Calculated properties

## SrBi2O4 [C2/m]
r²SCAN+rVV10 results
gap slope with pressure: -59.9 meV/GPa
calculated gap slope with log volume: 1.56 eV
calculated least direct gap slope with log volume: 1.41 eV
hydrostatic bulk modulus: 26.0 GPa